We ran r2SCAN+rVV10//rev-vdW-DF2 on the reaction Ni(Me-amd)* → Ni* + Me-amd* on Al/Ni-terminated NiAl(110) precovered with 12.8 Al per nm² (0.94 nm² cell, Me-amd: N,N'-dimethylacetamidinate) (remark: the same calculation in rev-vdW-DF2 missed its lab check on clean surfaces' barriers; the surface itself rearranges) and found that its activation energy from the adsorbed reactant is 0.31 eV, its reverse activation energy relative to the separately adsorbed products is 0.79 eV and its transition-state energy relative to that on the clean surface, both referenced to the gas phase is -2.12 eV.